Simulation summary

Q: What does r2SCAN-L give for Rb2AlGaSe3S (P1)?
A: The cell volume per atom is 30.8 Å³ per atom.

Task: estimate the r2SCAN result for a (001)-oriented surface of orthorhombic yttrium gallium telluride Y2GaTe (#63) (4.1 Å thick).
Answer: calculated band gap Eg 0.00 eV